Simulation summary

Zn3PdGa2Al3 in P-62m, no. 189
functional: PBEsol
remark: without LO-TO splitting
highest zone-center phonon: 281 cm-1

AlHBrI in P-3m1, no. 164
functional: r2SCAN+D3(BJ)
remark: doubtful: the gap is so narrow that the bands may be crossed or inverted
theoretical smallest direct gap: 1.809 eV

AuAg in P4/nmm
functional: WC
remark: doubtful
mean Fermi velocity: 10.35 10⁵ m/s

Co5Ge in P-3m1, no. 164, at 2.5 GPa
functional: PBEsol
density of states within about 0.2 eV of the Fermi level: 1.409 states/eV per atom
spin polarisation near the Fermi level: -65.95 %
largest spin moment on one atom: 1.652 μB

TiAlMo12 in P2/m, no. 10, at 6 GPa
functional: PBEsol
theoretical band gap: 0.00 eV

LuFeGa5 in P4/mmm, no. 123
functional: PET-OMat-S (machine-learned potential)
bulk modulus: 87 GPa

MnS2 in Fmm2, no. 42
functional: LDA
density of states within about 0.2 eV of the Fermi level: 0.728 states/eV per atom
mean Fermi velocity: 2.483 10⁵ m/s
spin polarisation near the Fermi level: 62.20 %
largest spin moment on one atom: 1.432 μB
expt.: MnS2 (pyrite, Pa-3): ordered moment = 5 μB (for Mn)

Hf2Zr2Pt3Au in Fmm2, no. 42
functional: r2SCAN
density of states within about 0.4 eV of the Fermi level: 0.805 states/eV per atom

CuAg2VS3Se in Cm, no. 8
functional: PBEsol
density: 4.483 g/cm³
mean distance to the nearest neighbour: 2.305 Å
lattice constant a: 8.182 Å
lattice constant b: 8.375 Å
lattice constant c: 5.466 Å
β of the conventional cell: 91.98 °

ordered K0.5Na2.5As in Immm, no. 71
functional: PBEsol
density: 2.074 g/cm³
mean distance to the nearest neighbour: 2.993 Å
lattice constant a: 4.917 Å
lattice constant b: 8.972 Å
lattice constant c: 11.03 Å
mean distance from the K site to its 8 nearest neighbours: 3.688 Å

Mn2Au4Ni3 in C2/m
functional: PBEsol
magnetic moment: 0.96 μB/atom

Sc6Bi2SbTe3 in C2/m, no. 12
functional: PBEsol
formation energy: -1.01 eV/atom